Simulation summary

| Crystal | Symmetry | Method | Result |
|---|---|---|---|
| trigonal LiBaPd2Ge2 | #164 | r2SCAN | maximum ρλ over the transport axes 30.7 ×10⁻¹⁶ Ω m² |
| Cs5PtAu2 | Pbam | r2SCAN | maximum ρλ over the transport axes 126 ×10⁻¹⁶ Ω m² |
| monoclinic Ca5GaBi6 | #12 | r2SCAN+rVV10 | maximum ρλ over the transport axes 100 ×10⁻¹⁶ Ω m² |
| monoclinic Mg4Pd2Ga3 | #12 | r2SCAN | maximum ρλ over the transport axes 20.9 ×10⁻¹⁶ Ω m² |
| Pt4Cd3Al | P4/mmm | r2SCAN | maximum ρλ over the transport axes 13.7 ×10⁻¹⁶ Ω m² |
| tetragonal Y2AuAl | #123 | r2SCAN | maximum ρλ over the transport axes 19.1 ×10⁻¹⁶ Ω m² |
| hexagonal Sc3PdCu2In3 | #189 | r2SCAN | maximum ρλ over the transport axes 45.9 ×10⁻¹⁶ Ω m² |
| hexagonal LaYMg6 | #187 | r2SCAN | maximum ρλ over the transport axes 23.4 ×10⁻¹⁶ Ω m² |
| Pd2CuAg | P4/mmm | r2SCAN | maximum ρλ over the transport axes 13.2 ×10⁻¹⁶ Ω m² |
| tetragonal Zr2MoGa | #123 | r2SCAN | maximum ρλ over the transport axes 19.0 ×10⁻¹⁶ Ω m² |
| rhombohedral Y3ScZn4 | #166 | r2SCAN | maximum ρλ over the transport axes 13.6 ×10⁻¹⁶ Ω m² |
| monoclinic Ba2Ca2Rh | #12 | r2SCAN+rVV10 | maximum ρλ over the transport axes 42.5 ×10⁻¹⁶ Ω m²; spin polarisation of the current -4 % |
| TiPdPt14 | P4/mmm | r2SCAN | maximum ρλ over the transport axes 7.64 ×10⁻¹⁶ Ω m² |
| monoclinic Ho2Sb5 | #11 | r2SCAN+rVV10 | maximum ρλ over the transport axes 170 ×10⁻¹⁶ Ω m² |
| tetragonal La2GeSe | #123 | r2SCAN+rVV10 | maximum ρλ over the transport axes 49.9 ×10⁻¹⁶ Ω m² |
| Ti6Ga5Al | C2/m | r2SCAN | maximum ρλ over the transport axes 13.5 ×10⁻¹⁶ Ω m² |
| orthorhombic LaYCu3 | #63 | r2SCAN | maximum ρλ over the transport axes 22.9 ×10⁻¹⁶ Ω m² |
| rhombohedral Y4AuZn2Al | #166 | r2SCAN | maximum ρλ over the transport axes 20.7 ×10⁻¹⁶ Ω m² |
| tetragonal Fe5Rh2Pt | #139 | r2SCAN | maximum ρλ over the transport axes 12.3 ×10⁻¹⁶ Ω m²; spin polarisation of the current 63 % |
| orthorhombic Cu2MnSe4 | #74 | r2SCAN | maximum ρλ over the transport axes 35.4 ×10⁻¹⁶ Ω m²; spin polarisation of the current 42 % |
| orthorhombic HoNiO3 | - | r2SCAN+U | maximum ρλ over the transport axes 56.1 ×10⁻¹⁶ Ω m²; spin polarisation of the current 100 % |
| tetragonal Sc3MgPt2 | #123 | r2SCAN | maximum ρλ over the transport axes 25.2 ×10⁻¹⁶ Ω m² |
| K2PdVS4 | Fddd | r2SCAN+rVV10 | maximum ρλ over the transport axes 121 ×10⁻¹⁶ Ω m² |
| hexagonal CaGaSn | #194 | r2SCAN | maximum ρλ over the transport axes 107 ×10⁻¹⁶ Ω m² |